Calculated properties

initially bare TiN(100), then modified (N replaced by O: 8.4 per nm²), recoil ejection of Ti from the surface, kick along the outward normal to the Ti atom, which has 2 Ti-N and 3 Ti-O bonds to the surface and lies 0.36 Å below the highest atom, 0.71 nm² cell at 0 K, one trajectory after a recoil of 6.922 eV by r2SCAN molecular dynamics → force pulling the Ti back (at 111.95 fs) 0.56 eV/Å, force pulling the Ti back (at 142.83 fs) 0.24 eV/Å